a FeNiGeSi(100) slab (P21) (4.5 Å thin film) was studied in SevenNet-0 (machine-learned potential), where its E_surf equals 0.83 J/m².